{"formula": "NaSrI3", "sg": "P-6", "xc": "r2SCAN+rVV10", "cell volume per atom [Å^3/atom]": 43}
{"formula": "Ca4PdAu2", "sg": "R-3m", "xc": "r2SCAN", "cell volume per atom [Å^3/atom]": 26}
{"formula": "SrNiAu11", "sg": "C2/m", "xc": "r2SCAN", "cell volume per atom [Å^3/atom]": 19}
{"formula": "FrSbS2", "sg": "C2/c", "xc": "r2SCAN+rVV10", "cell volume per atom [Å^3/atom]": 37}
{"formula": "FeRh6Ir", "sg": "P4/mmm", "xc": "r2SCAN", "cell volume per atom [Å^3/atom]": 14}
{"formula": "Hf3Te4", "sg": "P63/m", "xc": "r2SCAN+rVV10", "cell volume per atom [Å^3/atom]": 29}
{"formula": "Li2LaNpO6", "sg": "R-3", "xc": "r2SCAN", "cell volume per atom [Å^3/atom]": 14}
{"formula": "WNiPt2", "sg": "Pmmm", "xc": "r2SCAN", "cell volume per atom [Å^3/atom]": 14}